Simulation summary

an O vacancy with added H near the interface of amorphous Al2O3 on amorphous In3GaZn2O8, 0.6 Å into the amorphous In3GaZn2O8 from interface 2 by r2SCAN (remark: one site in one model; a lower structure may be missing; the passivant doesn't stay bonded at the defect; not checked against measurements) → hydrogen binding energy with respect to interstitial H 5.3 Å into amorphous In3GaZn2O8 (positive = bound), Fermi level at the valence-band maximum of amorphous In3GaZn2O8 -0.85 eV, H dissociation energy to interstitial H 5.3 Å into a-In3GaZn2O8, E_F at mid-gap of a-In3GaZn2O8 -0.85 eV